Task: estimate the MACE-MPA-0 (machine-learned potential) result for La3Pt3InGaSn [Pm].
Answer: heat of formation -1.05 eV per atom

Q: What does DFT (r2SCAN) give for Ba2Pt5Ga4 [Fmmm]?
A: The electronic DOS in a window of about ±0.4 eV centered on the Fermi energy is 0.371 states/eV per atom.

Q: What does PET-OMat-S (machine-learned potential) give for AgNaBeSiSe4 [I-4]?
A: The elastic tensor component C44 is 18.92 GPa, the largest normal-mode wavenumber at the simulation cell's Brillouin-zone center is 473.0 1/cm, the Poisson's ratio (Hill) is 0.365, the v_L (polycrystal) is 3.797 km/s, the v_t (polycrystal) is 1.752 km/s and the Debye temperature from elastic wave velocities is 205.0 K.

Q: What does rMS-RPBEl give for a neutral V_Al center (next to 1 As and 3 Sb) in Al3InAsSb3 [Amm2] (supercell size: 32 atoms)?
A: The calculated largest energy gap near the Fermi level is 0.324 eV and the calculated energy gap between occupied and unoccupied states is 0.000 eV.